Computed values

[MACE-MPA-0 (machine-learned potential)] rhombohedral MgZrO3 in R-3: cell volume per atom = 12.1 Å^3/atom
[DFT (LDA)] rhombohedral SrPdF6 in R-3: bulk modulus K = 50 GPa
[DFT-r2SCAN] orthorhombic EuCa2Sn4 in Immm: lowest zone-centre optic mode frequency (negative when imaginary) = 30.98 cm-1
[DFT-PBEsol] monoclinic BaSb4 in P2_1/c: mass per unit volume = 5.237 g/cm^3, nearest-neighbor distance averaged over all atoms = 2.918 Å, lattice parameter a = 6.606 Å, cell parameter along the b axis = 5.967 Å, c-axis length = 10.05 Å, interaxial angle β in the conventional cell = 91.64 deg
[DFT-HSE06] orthorhombic Mn2PtAl3 in Pmmm, spins up-up-down-down (remark: doubtful: it includes the strain energy of another functional's geometry): E − E(FM start) = -66.29 meV per Mn atom
[DFT-PBEsol] MgPb3Sn2S6 in P3m1, -1% biaxial strain in the (0001) plane: E(ε) − E(0) = 1.357 meV/atom, ⟨σ_∥⟩ (tension positive) = -0.801 GPa
[PET-MAD-S 1.6 (machine-learned potential)] AlB4P5 in R3m: cell volume per atom = 13.1 Å^3/atom
[DFT-r2SCAN] monoclinic K2TaNbO6 in Cm, -1% uniaxial strain along [001] (remark: doubtful: two programs disagree under PBEsol): directionally averaged hole effective mass (harmonic mean) = 1.548 mₑ
[DFT-PBEsol] trigonal Ta2MoSi2C5 in P3m1: lattice parameter a = 3.194 Å, c-axis length = 27.68 Å, mass per unit volume = 7.798 g/cm^3, nearest-neighbor distance averaged over all atoms = 1.966 Å
[rev-vdW-DF2] monoclinic H4NiO2F2 in C2/m: strong-absorption onset (α = 10 μm⁻¹) = 4.879 eV, optical reflectance for 589 nm light = 6.805 %, RI at 589 nm = 1.700, extinction coefficient k at 589 nm = 0.080, RI at 193 nm = 1.440, extinction coefficient k at 193 nm = 0.410
[vdW-DF] monoclinic WSn2S4Se2 in C2/m: calculated bandgap energy = 0.00 eV
[rSCAN] Au8In in I4/mmm (remark: doubtful): DOS near E_F (about ±0.2 eV) = 0.312 states/eV per atom
[DFT-PBEsol] tetragonal Rh3Cd2In in P4/mmm: bulk modulus K = 167 GPa
[EAM (force field)] tetragonal AlW7 in P4/mmm: elastic stiffness coefficient c44 = 128.8 GPa, Poisson's ratio ν_H in the Hill approximation = 0.282, longitudinal wave velocity of the polycrystalline aggregate = 4.948 km/s, S-wave velocity of the polycrystalline material = 2.725 km/s, elastic Debye temperature θ_D = 357.4 K
[DFT-HSE06] orthorhombic KCO2H in Cmcm, -1% biaxial strain in the (100) plane: calculated E_g^dir = 6.226 eV, median optical transition energy = 14.78 eV, E(ε) − E(0) = 0.503 meV/atom, ⟨σ_∥⟩ (tension positive) = -0.358 GPa
[DFT-HSE06] rhombohedral NaIn4I5 in R-3m: calculated bandgap energy = 1.97 eV
[DFT-HSE06] trigonal Mg3Zn3S4Se2 in P3m1, +1% uniaxial strain along [1-100]: cell volume per atom = 22.5 Å^3/atom
[DFT-PBEsol] Mn2SiGe in P21, -1.6% biaxial strain in the (001) plane: lattice parameter a = 4.482 Å, cell parameter along the b axis = 4.481 Å, c-axis length = 4.606 Å, mass per unit volume = 7.561 g/cm^3, nearest-neighbor distance averaged over all atoms = 2.291 Å, shortest Ge–neighbor distance in the first coordination shell = 2.315 Å
[DFT-PBEsol] monoclinic Ag2PdSn in P2_1/m: cell volume per atom = 17.2 Å^3/atom
[BEEF-vdW] rhombohedral In3GaP4 in R-3m, at 6 GPa (remark: doubtful: the k-mesh, or the interpolation on it, may be too coarse): DOS near E_F (about ±0.2 eV) = 0.476 states/eV per atom
[GAM] orthorhombic SeO2 in Pmc2_1: directionally averaged hole effective mass (harmonic mean) = 1.901 mₑ, median optical transition energy = 6.934 eV
[rVV10] monoclinic C2N4O4S3 in C2/c, at 1.5 GPa (remark: without LO-TO splitting): maximum zone-center phonon frequency (no LO-TO splitting) = 1458 cm-1
[PET-OMat-S (machine-learned potential)] trigonal Fe2Mn3Pt in P-3m1, -3.6% biaxial strain in the (0001) plane: E(ε) − E(0) = 43.52 meV/atom, ⟨σ_∥⟩ (tension positive) = -16.15 GPa
[DFT-r2SCAN] rocksalt KBr, -1.5% uniaxial strain along [111]: E(ε) − E(0) = 0.393 meV/atom, uniaxial normal stress (compression negative) = -0.211 GPa
[DFT-r2SCAN] Pb5STe2Se2 in Imm2, +1.5% uniaxial strain along [010]: cell volume per atom = 31.5 Å^3/atom
[DFT-r2SCAN] rhombohedral La2NiAlO6 in R-3, spins alternating (10-11) planes: cell volume per atom = 11.2 Å^3/atom
[Tersoff (force field)] orthorhombic tridymite (SiO2) in C222_1, -1% uniaxial strain along [100]: E(ε) − E(0) = 0.336 meV/atom, uniaxial normal stress (compression negative) = -0.690 GPa
[PET-MAD-S 1.6 (machine-learned potential)] hexagonal NaInBiH in P6_3mc: cell volume per atom = 25.8 Å^3/atom
[MACE-MPA-0 (machine-learned potential)] monoclinic SrMg2NiF8 in P2/m: bulk modulus K = 79 GPa
[DFT-r2SCAN] cubic HfNi4Cd in F-43m: bulk modulus K = 186 GPa
[DFT-PBEsol] orthorhombic Li6TaBiO8 in Fmm2, -3% uniaxial strain along [010]: cell volume per atom = 9.6 Å^3/atom
[PET-OMat-S (machine-learned potential)] monoclinic YScFe2CGe2 in Cm: lowest zone-centre optic mode frequency (negative when imaginary) = 115.2 cm-1